AuKC₂ in #131, ε_biax = +1.2% in the (001) plane
functional: WC
energy relative to the unstrained cell: 4.735 meV/atom
mean in-plane stress, positive in tension: 2.589 GPa

B20 CoSi in P213, +3% uniaxial strain along [111]
functional: DFT-r2SCAN
energy relative to the unstrained cell: 9.333 meV/atom
uniaxial stress, positive in tension: 9.277 GPa

CdMg₂CaO₄ in #65, ε_biax = +1.5% in the (001) plane
functional: r2SCAN+D3(BJ)-ATM
energy relative to the unstrained cell: 4.646 meV/atom
mean in-plane stress, positive in tension: 4.216 GPa

MoLi₃O₃F₃ in #146, ε_biax = +1% in the (0001) plane
functional: PET-MAD-S 1.6+D3(BJ) (machine-learned potential)
energy relative to the unstrained cell: 0.956 meV/atom
mean in-plane stress, positive in tension: 1.473 GPa